Calculated properties

With r2SCAN, we obtain for TiNiIrAl (space group F-43m) a distance to the next valence band of its spin of 0.00 eV.